P on Si's site with added H near the interface of HfO2/SiO2 on Si(001), 7.2 Å into the Si from interface 1, the upper (001) face of Si against SiO2 / TASK (remark: one site in one model; shallow levels aren't counted; the passivant doesn't stay bonded at the defect) / stable charge state at the Si VBM 2 e / stable charge state at the Si CBM 0.00 e
substitutional C on the Si site with added H near the Si4O5N2/Si(001) interface, at a depth of 3.5 Å in the Si from interface 1 / TASK (remark: one site in one model; shallow levels aren't counted) / stable charge state at the Si VBM 0.00 e / stable charge state at the Si CBM -1 e
interstitial O near the interface of SiO2 on Si(110), 5.7 Å into the amorphous SiO2 from interface 2, bonded to 1 H + 1 O at charge 0, bonded to 1 H + 1 Si at charge -2 / r2SCAN (remark: one site in one model; shallow levels aren't counted; the defect moves or rebonds away from this site) / stable charge state at the Si VBM 0.00 e / stable charge state at the Si CBM -2 e
silicon monovacancy near the interface of Si3N4 with the (111) face of silicon, depth 3.7 Å in Si (interface 1), site coordinated by 4 Si / TASK (remark: one site in one model; shallow levels aren't counted; the defect moves or rebonds away from this site) / stable charge state at the Si VBM 0.00 e / stable charge state at the Si CBM -1 e